Simulation summary

- KCu2S3 in Cmcm: the RPA on a reaction (on r2SCAN's orbitals) RPA-calculated energy change on liberating solid sulfur -0.23 eV per S atom
- Ag₂TeS₃ in No. 9: the RPA on a reaction (on r2SCAN's orbitals) RPA-calculated energy change on liberating solid sulfur 0.07 eV per S atom
- BaPt2S3 in P41212: the RPA on a reaction (on r2SCAN's orbitals) RPA-calculated energy change on liberating solid sulfur 0.86 eV per S atom
- KPt2S3 in R-3m: the RPA on a reaction (on r2SCAN's orbitals) RPA-calculated energy change on liberating solid sulfur 0.81 eV per S atom
- Ag₃PS₄ in No. 31: the RPA on a reaction (on r2SCAN's orbitals) RPA-calculated energy change on liberating solid sulfur 0.46 eV per S atom